Task: estimate the PBEsol on HSE06 geometries result for a S substitutional on O in monoclinic zirconia (space group P21/c, #14) (charge -1, spin 1/2, on the O site with 3 Zr at a mean 2.09 Å, about C1 symmetry).
Answer: net spin on all the O atoms 0.30 electrons, net spin on all the S atoms 0.01 electrons and net spin on all the Zr atoms 0.69 electrons

Q: What does r²SCAN on HSE06 geometries give for a vanadium substitutional on Zn in wurtzite zinc oxide (space group P63mc, #186) (charge +1, spin 1, about C3v symmetry)?
A: The net spin on all the O atoms is 0.13 electrons, the net spin on all the V atoms is 1.83 electrons and the net spin on all the Zn atoms is 0.04 electrons.

Task: estimate the r²SCAN on HSE06 geometries result for Zn on Ti's site in tetragonal SrTiO3 (space group I4/mcm) (charge -1, spin 1/2, about C1 symmetry) (remark: this charge is never the stable one; some of the distortion may be the host's own).
Answer: net spin on all the O atoms 1.02 electrons, net spin on all the Sr atoms -0.01 electrons, net spin on all the Ti atoms -0.04 electrons and net spin on all the Zn atoms 0.03 electrons

Q: What does PBEsol on HSE06 geometries give for a vacancy on the Zr sublattice in zirconium silicate (space group I41/amd, #141) (charge -1, spin 1/2, about C1 symmetry) (remark: this charge is never the stable one; the state is in doubt)?
A: The net spin on all the O atoms is 1.02 electrons, the net spin on all the Si atoms is -0.01 electrons and the net spin on all the Zr atoms is -0.01 electrons.

Task: estimate the HSE06 result for Zn on Sn's site in rutile SnO2 (space group P42/mnm) (charge -1, spin 1/2, about Cs symmetry).
Answer: net spin on all the O atoms 1.02 electrons, net spin on all the Sn atoms -0.01 electrons and net spin on all the Zn atoms 0.00 electrons